Calculated properties

r2SCAN on r2SCAN+rVV10 geometries run on Ru(0001) with a quarter monolayer of atomic oxygen adsorbed at hcp hollows in a (2×2) arrangement, surface Ru atom (bonded to H and 9 Ru; 1.2 Å below the adsorbate-free surface's top heavy atom) beside intact adsorbed SiHMe3, at a coverage of 0.99/nm² (remark: at best metastable, as a reacted form is lower) finished: Bader charge of Ru (ground state) = 0.03 e, Bader charge of Ru (with the core hole, counting its charge) = -0.27 e